Calculated properties

compound	symmetry	system	functional	result
CuPt-ordered In2SbAs	#160	(01-18)-oriented surface	r2SCAN+rVV10	surface formation energy 0.59 J/m^2
InAl7N8	#8	-	Meep, on r2SCAN with the gap of HSE06	wire-grid polarizer extinction ratio at 193 nm 12.3 dB; WGP transmittance at 193 nm 38 %
NaAg4Ga2	#136	(2 1 1)-oriented surface	r2SCAN meta-GGA	surface formation energy 0.76 J/m^2
cubic double perovskite Ba2YNbO6	-	-	r2SCANh	ion-clamped dielectric constant 4.23; lowest optical phonon frequency at Γ -74 cm⁻¹; highest zone-centre vibrational frequency including the LO shift 821 cm⁻¹
ReAlGe	#107	-	r2SCAN+rVV10	r2SCAN Boltzmann-transport lattice thermal conductivity κl along the best-conducting direction at 300 K 23.03 W/mK
RbReO4	I41/a	-	HSE06 hybrid DFT	theoretical bandgap energy 5.82 eV
LaNbSi3	I4mm	-	r2SCAN with the coupling to phonons	electronic specific heat coefficient γ calculated with r2SCAN 15.35 mJ/(mol K²)
YO	#166	-	r2SCAN meta-GGA	volume 18.1 Å³ per atom
PaZnGa	#194	(10-11)-oriented surface	r2SCAN meta-GGA	surface formation energy 1.53 J/m^2
CdZn4Se4S	I-4	temperature: 300	r2SCAN meta-GGA	lattice thermal conductivity along the c axis at 300 K (BTE, r2SCAN) 7.30 W/mK
MgVO3	Cmcm	-	Boltzmann equation in the hybrid HSE06	wave-like tunneling fraction of κL at 300 K from the Boltzmann transport equation with HSE06 2.14 %; mean frequency-normalised phonon linewidth at 300 K from HSE06 Boltzmann transport 1.51 %
BaInO3	#221	-	r2SCAN meta-GGA	volume 15.1 Å³ per atom